Calculated properties

Formula, System, Theory, Remark, Specific resistance added to the clean boundary's [fΩ m²], Specific resistance [fΩ m²], Mean electron reflection probability [%], Landauer conductance per area [×10¹⁵ S/m²]
Si at the [1-10]-tilt Σ3 (112) coherent twin boundary in body-centered cubic Mo, "substituting for Mo, 1.37 solute atoms per nm²", LAK + Landauer transport, the same calculation in r2SCAN missed its lab check on pure metals' clean boundaries; may not be converged, 0.099, 0.776, 47.2, 0.6086